Calculations on the (10-11) surface of CaTiO3 (space group R-3) (4.4 Å film) with DFT-LDA yield an electron affinity of 1.7 eV. With HSE, we obtain for a neutral Se vacancy (VSe) (next to 3 Cd and 1 Mg) in ordered Mg$_{0.2}$Cd$_{0.8}$S$_{0.6}$Se$_{0.4}$ (space group P1, triclinic) (30-atom cell) a calculated widest gap near the Fermi level of 2.410 eV and a calculated gap between filled and empty levels of 2.410 eV.